We ran ωB97M-V/SMD//B3LYP-D4 on the first intermediate in the aqueous cleavage of the Si-N bond of SiH(OH)2-NHSiH3 (a cluster model of silicon nitride) by F⁻ (3 further explicit waters, etchant at 1 mol/L, associative path; at this point: adduct) and found that its Si-N Wiberg bond order (bond to the leaving group) is 0.72, its intrinsic atomic orbital charge on the central Si is 1.62 e, its intrinsic atomic orbital charge on the leaving N is -1.18 e and its Si-F Wiberg bond order (new bond) is 0.42. When the first intermediate in the aqueous cleavage of the Si-N bond of Si(OSiH3)3-NHSiH3 (a cluster model of silicon oxynitride) by F⁻ (3 further explicit waters, etchant at 1 mol/L, associative path; at this point: adduct) is calculated with ωB97M-V/SMD//B3LYP-D4, the Si-N Wiberg bond order (bond to the leaving group) is 0.72, the intrinsic atomic orbital charge on the central Si is 1.81 e and the intrinsic atomic orbital charge on the leaving N is -1.16 e. We ran ωB97M-V/SMD//B3LYP-D4 on the fifth transition state in the aqueous cleavage of the Si-N bond of Si(NHSiH3)(NH2)2-NHSiH3 (a cluster model of silicon nitride) by water (helped by H3PO4) (3 further explicit waters, etchant at 1 mol/L, associative path; at this point: H transfer) and found that its Si-N Wiberg bond order (bond to the leaving group) is 0.46, its intrinsic atomic orbital charge on the central Si is 1.74 e and its intrinsic atomic orbital charge on the leaving N is -0.94 e. We ran ωB97M-V/SMD//B3LYP-D4 on the first intermediate in the aqueous cleavage of the Si-N bond of SiF2-NH in the ring SiF2NH(SiH2NH)2 (a cluster model of silicon nitride) by HF2⁻ (3 further explicit waters, etchant at 1 mol/L, associative path; at this point: adduct) and found that its Si-N Wiberg bond order (bond to the leaving group) is 0.69, its intrinsic atomic orbital charge on the central Si is 1.90 e and its intrinsic atomic orbital charge on the leaving N is -1.17 e. We ran ωB97M-V/SMD//B3LYP-D4 on transition state 2 of the Si(NH2)3-NHSi(NH2)3 + OH⁻ reaction in water (Si-N cleavage, silicon nitride cluster model) (3 further explicit waters, etchant at 1 mol/L, associative path; at this point: H transfer) and found that its Si-N Wiberg bond order (bond to the leaving group) is 0.69, its intrinsic atomic orbital charge on the central Si is 1.70 e and its intrinsic atomic orbital charge on the leaving N is -1.18 e. When the third intermediate in the aqueous cleavage of the Si-N bond of SiF3-NHSiH3 (a cluster model of silicon nitride) by H3PO4 (3 further explicit waters, etchant at 1 mol/L, associative path; at this point: adduct) is calculated with ωB97M-V/SMD//B3LYP-D4, the Si-N Wiberg bond order (bond to the leaving group) is 0.46, the intrinsic atomic orbital charge on the central Si is 1.94 e and the intrinsic atomic orbital charge on the leaving N is -0.94 e. We ran ωB97M-V/SMD//B3LYP-D4 on the sixth transition state in the aqueous cleavage of the Si-N bond of Si(NH2)3-NHSiH3 (a cluster model of silicon nitride) by HF with H3PO4 (3 further explicit waters, etchant at 1 mol/L, its parts already together, associative path; at this point: Si-N breaks) and found that its Si-N Wiberg bond order (bond to the leaving group) is 0.04, its intrinsic atomic orbital charge on the central Si is 1.87 e and its intrinsic atomic orbital charge on the leaving N is -1.03 e. We ran ωB97M-V/SMD//B3LYP-D4 on the intermediate in the aqueous cleavage of the Si-N bond of Si(OPO(OH)2)(OH)2-NHSiH3 (a cluster model of nitride in phosphoric acid) by H3PO4 (3 further explicit waters, etchant at 1 mol/L, associative path; at this point: adduct) and found that its Si-N Wiberg bond order (bond to the leaving group) is 0.44, its intrinsic atomic orbital charge on the central Si is 1.86 e and its intrinsic atomic orbital charge on the leaving N is -0.94 e. When the fourth transition state in the aqueous cleavage of the Si-N bond of SiF3-NHSiH3 (a cluster model of silicon nitride) by F⁻ with NH4⁺ (3 further explicit waters, etchant at 1 mol/L, its parts already together, associative path; at this point: 2 H transfers) is calculated with ωB97M-V/SMD//B3LYP-D4, the Si-N Wiberg bond order (bond to the leaving group) is 0.41, the intrinsic atomic orbital charge on the central Si is 1.97 e and the intrinsic atomic orbital charge on the leaving N is -0.94 e. We ran ωB97M-V/SMD//B3LYP-D4 on the intermediate in the aqueous cleavage of the Si-N bond of Si(OH)3-NH2 (a cluster model of silicon nitride) by HF with HCl (3 further explicit waters, etchant at 1 mol/L, its parts already together, associative path; at this point: adduct) and found that its Si-N Wiberg bond order (bond to the leaving group) is 0.44, its intrinsic atomic orbital charge on the central Si is 1.92 e, its intrinsic atomic orbital charge on the leaving N is -0.77 e and its Si-F Wiberg bond order (new bond) is 0.52. We ran ωB97M-V/SMD//B3LYP-D4 on the first transition structure in the reaction where H2SO4 cleaves the Si–N bond of Si(NHSiH3)3–NH2 (a molecular model of silicon nitride) in water (3 further explicit waters, etchant at 1 mol/L, its parts already together, associative path; at this point: Si-O forms and H transfer) and found that its Si-N Wiberg bond order (bond to the leaving group) is 0.45, its intrinsic atomic orbital charge on the central Si is 1.71 e, its intrinsic atomic orbital charge on the leaving N is -0.76 e and its Si-O Wiberg bond order (forming bond) is 0.31. We ran ωB97M-V/SMD//B3LYP-D4 on the first transition structure for hydrolytic Si–N bond scission aided by H3PO4 in Si(CH3)(NH2)2-NHSiH3 (a molecular model of SiCN) in aqueous medium (3 further explicit waters, etchant at 1 mol/L, associative path; at this point: Si-O forms) and found that its Si-N Wiberg bond order (bond to the leaving group) is 0.80, its intrinsic atomic orbital charge on the central Si is 1.69 e, its intrinsic atomic orbital charge on the leaving N is -1.15 e and its Si-O Wiberg bond order (forming bond) is 0.07. We ran ωB97M-V/SMD//B3LYP-D4 on the first intermediate in the aqueous cleavage of the Si-N bond of Si(OH)3-NHSiF3 (a cluster model of silicon nitride) by HF with H3O⁺ (3 further explicit waters, etchant at 1 mol/L, its parts already together, associative path; at this point: adduct) and found that its Si-N Wiberg bond order (bond to the leaving group) is 0.70, its intrinsic atomic orbital charge on the central Si is 1.91 e, its intrinsic atomic orbital charge on the leaving N is -1.21 e and its Si-F Wiberg bond order (new bond) is 0.50. We ran ωB97M-V/SMD//B3LYP-D4 on the third transition state in the aqueous cleavage of the Si-N bond of Si(OH)3-N(SiH3)2 (a cluster model of silicon nitride) by HF2⁻ with NH4⁺ (3 further explicit waters, etchant at 1 mol/L, its parts already together, associative path; at this point: Si-N breaks) and found that its Si-N Wiberg bond order (bond to the leaving group) is 0.24, its intrinsic atomic orbital charge on the central Si is 1.91 e and its intrinsic atomic orbital charge on the leaving N is -1.13 e. We ran ωB97M-V/SMD//B3LYP-D4 on the first transition state in the aqueous cleavage of the Si-N bond of Si(NH2)3-N(SiH3)2 (a cluster model of silicon nitride) by HF with H3PO4 (3 further explicit waters, etchant at 1 mol/L, its parts already together, associative path; at this point: Si-F forms) and found that its Si-N Wiberg bond order (bond to the leaving group) is 0.78, its intrinsic atomic orbital charge on the central Si is 1.75 e, its intrinsic atomic orbital charge on the leaving N is -1.31 e and its Si-F Wiberg bond order (forming bond) is 0.22. When the first transition structure in the reaction where H3PO4 cleaves the Si–N bond of Si(NH2)2F–NHSiH3 (a molecular model of silicon nitride) in water (no further explicit waters, etchant at 1 mol/L, associative path; at this point: Si-O forms) is calculated with ωB97M-V/SMD//B3LYP-D4, the Si-N Wiberg bond order (bond to the leaving group) is 0.84, the intrinsic atomic orbital charge on the central Si is 1.89 e, the intrinsic atomic orbital charge on the leaving N is -1.20 e and the Si-O Wiberg bond order (forming bond) is 0.06. When the first transition state in the aqueous cleavage of the Si-N bond of SiF3-NHSi(OH)3 (a cluster model of silicon nitride) by HF with H3O⁺ (3 further explicit waters, etchant at 1 mol/L, its parts already together, associative path; at this point: Si-F forms and H transfer) is calculated with ωB97M-V/SMD//B3LYP-D4, the Si-N Wiberg bond order (bond to the leaving group) is 0.81, the intrinsic atomic orbital charge on the central Si is 2.04 e, the intrinsic atomic orbital charge on the leaving N is -1.22 e and the Si-F Wiberg bond order (forming bond) is 0.17. When the second intermediate in the aqueous cleavage of the Si-N bond of Si(NH2)2F-N(SiH3)2 (a cluster model of silicon nitride) by acid hydrolysis with H3O⁺ (3 further explicit waters, etchant at 1 mol/L, associative path; at this point: adduct) is calculated with ωB97M-V/SMD//B3LYP-D4, the Si-N Wiberg bond order (bond to the leaving group) is 0.71, the intrinsic atomic orbital charge on the central Si is 1.81 e, the intrinsic atomic orbital charge on the leaving N is -1.33 e and the Si-O Wiberg bond order (new bond) is 0.68. When the second transition state in the aqueous cleavage of the Si-N bond of Si(NH2)2(OH)-N(SiH3)2 (a cluster model of silicon nitride) by F⁻ (3 further explicit waters, etchant at 1 mol/L, associative path; at this point: Si-N breaks) is calculated with ωB97M-V/SMD//B3LYP-D4, the Si-N Wiberg bond order (bond to the leaving group) is 0.14, the intrinsic atomic orbital charge on the central Si is 1.86 e and the intrinsic atomic orbital charge on the leaving N is -1.36 e. We ran ωB97M-V/SMD//B3LYP-D4 on the third transition state in the aqueous cleavage of the Si-N bond of Si(NH2)2(OH)-NHSiH3 (a cluster model of silicon nitride) by water (helped by F⁻) (3 further explicit waters, etchant at 1 mol/L, associative path; at this point: H transfer) and found that its Si-N Wiberg bond order (bond to the leaving group) is 0.51, its intrinsic atomic orbital charge on the central Si is 1.77 e and its intrinsic atomic orbital charge on the leaving N is -1.04 e. We ran ωB97M-V/SMD//B3LYP-D4 on aqueous Si(CH3)(OH)2-NHSiH3 (before any attack on the bond shown by the dash) and found that its Si-N Wiberg bond order (bond to the leaving group) is 0.78, its intrinsic atomic orbital charge on the central Si is 1.80 e, its intrinsic atomic orbital charge on the leaving N is -1.21 e, its HOMO energy is -9.726 eV and its LUMO energy (may be a diffuse state) is 0.770 eV. When the third transition state in the aqueous cleavage of the Si-N bond of Si(NHSiH3)(NH2)2-NHSiH3 (a cluster model of silicon nitride) by water (3 further explicit waters, in pure water, associative path; at this point: H transfer) is calculated with ωB97M-V/SMD//B3LYP-D4, the Si-N Wiberg bond order (bond to the leaving group) is 0.38, the intrinsic atomic orbital charge on the central Si is 1.72 e and the intrinsic atomic orbital charge on the leaving N is -0.94 e. When the first intermediate in the aqueous cleavage of the Si-N bond of Si(NH2)2F-NHSiH3 (a cluster model of silicon nitride) by acid hydrolysis with H3O⁺ (1 further explicit water, etchant at 1 mol/L, associative path; at this point: adduct) is calculated with ωB97M-V/SMD//B3LYP-D4, the Si-N Wiberg bond order (bond to the leaving group) is 0.78, the intrinsic atomic orbital charge on the central Si is 1.82 e, the intrinsic atomic orbital charge on the leaving N is -1.19 e and the Si-O Wiberg bond order (new bond) is 0.39. We ran ωB97M-V/SMD//B3LYP-D4 on the second transition state in the aqueous cleavage of the Si-N bond of Si(NH2)3-NH2 (a cluster model of silicon nitride) by water (helped by NH4⁺) (3 further explicit waters, etchant at 1 mol/L, associative path; at this point: Si-N breaks) and found that its Si-N Wiberg bond order (bond to the leaving group) is 0.10, its intrinsic atomic orbital charge on the central Si is 1.79 e and its intrinsic atomic orbital charge on the leaving N is -0.85 e. When the fifth intermediate in the aqueous cleavage of the Si-N bond of Si(NH2)2F-NHSiH3 (a cluster model of silicon nitride) by H3PO4 (4 further explicit waters, etchant at 1 mol/L, associative path; at this point: adduct) is calculated with ωB97M-V/SMD//B3LYP-D4, the Si-N Wiberg bond order (bond to the leaving group) is 0.46, the intrinsic atomic orbital charge on the central Si is 1.81 e and the intrinsic atomic orbital charge on the leaving N is -0.92 e. When the intermediate in the aqueous cleavage of the Si-N bond of Si(NHSiH3)3-NH2 (a cluster model of silicon nitride) by water (helped by NH4⁺) (3 further explicit waters, etchant at 1 mol/L, associative path; at this point: adduct) is calculated with ωB97M-V/SMD//B3LYP-D4, the Si-N Wiberg bond order (bond to the leaving group) is 0.40, the intrinsic atomic orbital charge on the central Si is 1.71 e, the intrinsic atomic orbital charge on the leaving N is -0.77 e and the Si-O Wiberg bond order (new bond) is 0.53. We ran ωB97M-V/SMD//B3LYP-D4 on the seventh transition state in the aqueous cleavage of the Si-N bond of SiH(NH2)2-NHSiH3 (a cluster model of hydrogen-rich nitride or polysilazane) by water (helped by H3PO4) (3 further explicit waters, etchant at 1 mol/L, associative path; at this point: H transfer) and found that its Si-N Wiberg bond order (bond to the leaving group) is 0.44, its intrinsic atomic orbital charge on the central Si is 1.52 e and its intrinsic atomic orbital charge on the leaving N is -0.94 e. When the first intermediate in the aqueous cleavage of the Si-N bond of Si(NH2)F2-NH2 (a cluster model of silicon nitride) by HF with H3O⁺ (3 further explicit waters, etchant at 1 mol/L, its parts already together, associative path; at this point: adduct) is calculated with ωB97M-V/SMD//B3LYP-D4, the Si-N Wiberg bond order (bond to the leaving group) is 0.74, the intrinsic atomic orbital charge on the central Si is 1.99 e and the intrinsic atomic orbital charge on the leaving N is -1.00 e. We ran ωB97M-V/SMD//B3LYP-D4 on the third transition state in the aqueous cleavage of the Si-N bond of Si(OH)3-N(SiH3)2 (a cluster model of silicon nitride) by F⁻ with NH4⁺ (3 further explicit waters, etchant at 1 mol/L, its parts already together, associative path; at this point: Si-N breaks and H transfer) and found that its Si-N Wiberg bond order (bond to the leaving group) is 0.21, its intrinsic atomic orbital charge on the central Si is 1.93 e and its intrinsic atomic orbital charge on the leaving N is -1.13 e. We ran ωB97M-V/SMD//B3LYP-D4 on the second reaction intermediate of Si–N bond cleavage by H2O, assisted by H3PO4, in the Si(NH2)3-N(SiH3)2 cluster model of silicon nitride in water (3 further explicit waters, etchant at 1 mol/L, associative path; at this point: adduct) and found that its Si-N Wiberg bond order (bond to the leaving group) is 0.69, its intrinsic atomic orbital charge on the central Si is 1.73 e, its intrinsic atomic orbital charge on the leaving N is -1.33 e and its Si-O Wiberg bond order (new bond) is 0.73. When the first transition structure in the reaction where H3PO4 cleaves the Si–N bond of Si(NHSiH3)3–NH2 (a molecular model of silicon nitride) in water (3 further explicit waters, etchant at 1 mol/L, associative path; at this point: Si-O forms) is calculated with ωB97M-V/SMD//B3LYP-D4, the Si-N Wiberg bond order (bond to the leaving group) is 0.52, the intrinsic atomic orbital charge on the central Si is 1.76 e, the intrinsic atomic orbital charge on the leaving N is -0.77 e and the Si-O Wiberg bond order (forming bond) is 0.06. When the second reaction intermediate of Si–N bond cleavage by H2O, assisted by NH3, in the Si(NHSiH3)2(OH)-NHSiH3 cluster model of silicon nitride in water (3 further explicit waters, etchant at 1 mol/L, associative path; at this point: adduct) is calculated with ωB97M-V/SMD//B3LYP-D4, the Si-N Wiberg bond order (bond to the leaving group) is 0.69, the intrinsic atomic orbital charge on the central Si is 1.72 e and the intrinsic atomic orbital charge on the leaving N is -1.15 e.